Calculated properties

Crystal  Space group  Case  Theory  Remark  Result
LaRh4Sn12  Im-3, #204  -  r2SCAN meta-GGA  -  volume per atom 24.4 Å³/atom
cristobalite-like germanium diselenide  I-42d, #122  -  HSEsol  -  net magnetization 0.00 Bohr magnetons per atom
FeTaV2O8  Cmmm, #65  double counting: following, kelvin: 600  PBEsol+DMFT at 600 K  -  relative spectral weight of the magnetic ions at the poorer edge of that gap 0.0 %
Li3NiMn2O6  C2  -  r²SCAN+U  -  D_calc 4.50 g cm⁻³; energy above the lowest-energy combination of other phases 24 meV per atom
Rb2PdSe6  P-4  -  HSE06 hybrid DFT  -  computed band gap 1.35 eV
KPt2Zn2B  P4/mmm, #123  treated as non-magnetic  r2SCAN meta-GGA  -  D_calc 8.96 g cm⁻³; energy of cohesion 3.79 eV atom⁻¹; density of states at the Fermi level 0.63 per eV per atom
potassium hexabromoplatinate (K2PtBr6)  R-3, #148  -  r²SCAN+rVV10  -  net magnetization 0.00 Bohr magnetons per atom
BiAlF6  R-3m  -  r2SCAN meta-GGA  -  volume per atom 11.1 Å³/atom
K2ZnTiO4  I-4, #82  -  r²SCANh  -  net magnetization 0.00 Bohr magnetons per atom
CsCl-type PdIn  -  -  GGA-PBE  -  net magnetization 0.00 Bohr magnetons per atom
Fe15Si8O32  C2/m, #12  -  r²SCAN+U  the magnetic order is undecided  net magnetization 0.98 Bohr magnetons per atom
inverse Heusler Fe2CoGa  -  -  r2SCAN meta-GGA  -  D_calc 8.49 g cm⁻³; energy above the lowest-energy combination of other phases 69 meV per atom; energy of cohesion 4.34 eV atom⁻¹; density of states at the Fermi level 0.69 per eV per atom
Ba2SbAs  P31m, #157  -  r2SCAN meta-GGA  -  volume per atom 39.9 Å³/atom
MgMn5O8  I-4m2, #119  -  r²SCAN+U  -  enthalpy of formation -2.20 eV atom⁻¹
KCuZrS3  Cmcm, #63  -  HSEsol  -  enthalpy of formation -1.47 eV atom⁻¹
Zn2Mn3RuO8  P-1, #2  -  r2SCAN meta-GGA  -  volume per atom 10.7 Å³/atom
MoAl5  P6_322, #182  -  r2SCAN meta-GGA  -  enthalpy of formation -0.27 eV atom⁻¹
LaAuZn4Si2  P4/mmm, #123  -  r2SCAN meta-GGA  -  compression modulus 94 GPa
NaGdTi2O6  Pmn2_1, #31  -  r²SCAN+U  -  enthalpy of formation -3.30 eV atom⁻¹
Mn4NI5  P31m, #157  -  r²SCAN+U+rVV10  -  enthalpy of formation -0.66 eV atom⁻¹
MgScO(BO3)  C2/m, #12  -  GGA-PBE  -  computed band gap 3.21 eV
Ba2Sb  Pnma, #62  -  r²SCAN+rVV10  -  volume per atom 41.5 Å³/atom
monoclinic double perovskite strontium cobalt tungstate  -  -  r²SCAN+U  -  D_calc 6.83 g cm⁻³; energy above the lowest-energy combination of other phases -39 meV per atom
Ti2Cd5Al2B2  P-6m2, #187  -  r2SCAN meta-GGA  -  shear modulus 30 GPa; modulus of elasticity in tension 80 GPa